First-principles data

Within r2SCAN+rVV10, fcc Cu(100) grown on tetragonal Pb2ZrTiO6(110) [perovskite (100)] (remark: this method failed a lab check: work of separation) is found to have a work of separation of 1.40 J/m².

Within r2SCAN+rVV10, P-3m1 Ni2In3(0001) on P-3m1 SiTe2(0001) is found to have a work of separation of 0.95 J/m², a minimum atom–atom distance between film and substrate of 2.82 angstrom and a work function difference (Ni2In3 minus SiTe2) of -0.70 eV.

Within r2SCAN+rVV10, orthorhombic NiSi(011) grown on orthorhombic TiGe2(111) is found to have a work of separation of 2.40 J/m², a minimum atom–atom distance between film and substrate of 2.27 angstrom and a work function difference (NiSi minus TiGe2) of 0.35 eV.

trigonal CaCd2P2(0001) grown on monoclinic SrSiO3(10-1) was studied in r2SCAN+rVV10, where its work of separation equals 0.51 J/m², its minimum atom–atom distance between film and substrate equals 2.19 angstrom and its interface dipole potential step ΔV equals 0.29 eV.